Calculated properties

dehydroxylated α-quartz SiO₂(0001) with siloxane bridges, etch step (*O)2SiF2 + HCl(g) → (*O)SiClF2 + *OH (HCl breaking the Si-O back bond; once the site has reacted with 2 HF), computational cell spanning 1.44 nm² in the surface plane by r²SCAN+rVV10 → equilibrium length of the product's new Si-Cl bond 2.00 Å, equilibrium length of the product's new O-H bond 0.97 Å
Si(111) whose top-layer Si atoms each carry one Cl, etch step (*Si)2SiCl2 + Cl(g) → (*Si)SiCl3 + *Si• (Cl• breaking the Si-Si back bond; once the site has reacted with 1 Cl2), simulation cell with a 1.15 nm² cross-section parallel to the surface by r²SCAN+rVV10 (remark: an adsorbed atom starts beneath the surface; includes the strain of a crowded layer; its electronic state is in doubt; other bonds change too) → d_Si-Cl (new bond, product) 2.05 Å